Computed values

formula & symmetry & theory & result \\
\hline
tetragonal MgPd4 & I4/m & DFT (r2SCAN) & elastic tensor component C16 -26.3 GPa \\
triclinic V2Si4O11 & P-1 & r2SCAN+U & elastic tensor component C24 -5.5 GPa; elastic tensor component C25 -1.5 GPa; elastic tensor component C26 2.0 GPa; elastic tensor component C34 -32.5 GPa; elastic tensor component C35 -10.6 GPa; elastic tensor component C36 -15.5 GPa \\
rhombohedral MnCr2TiSe6 & R3 & DFT (r2SCAN) & elastic tensor component C15 -0.1 GPa \\
orthorhombic W3Pt11 & Amm2 & DFT (r2SCAN) & elastic tensor component C11 476 GPa; elastic tensor component C12 199 GPa; elastic tensor component C13 218 GPa; elastic tensor component C22 485 GPa; elastic tensor component C23 220 GPa; elastic tensor component C33 454 GPa \\
triclinic Mn2(PO4)(P2O7) & P-1 & r2SCAN+U & elastic tensor component C24 18.5 GPa; elastic tensor component C25 -3.6 GPa; elastic tensor component C26 -18.0 GPa; elastic tensor component C34 14.1 GPa; elastic tensor component C35 3.4 GPa; elastic tensor component C36 -23.0 GPa \\
Ba5Ga2Al3Sn & P-6m2 & DFT (r2SCAN) & elastic tensor component C11 64.1 GPa; elastic tensor component C12 18.1 GPa; elastic tensor component C13 18.6 GPa; elastic tensor component C33 66.0 GPa; elastic tensor component C44 21.8 GPa \\
tetragonal Zr3Te & I-4 & DFT (r2SCAN) & elastic tensor component C11 166 GPa; elastic tensor component C12 95.6 GPa; elastic tensor component C13 72.3 GPa; elastic tensor component C33 189 GPa; elastic tensor component C44 36.2 GPa; elastic tensor component C66 51.7 GPa \\
Ba2As2O7 & P-1 & DFT (r2SCAN) & elastic tensor component C45 1.3 GPa; elastic tensor component C46 2.4 GPa; elastic tensor component C56 4.8 GPa \\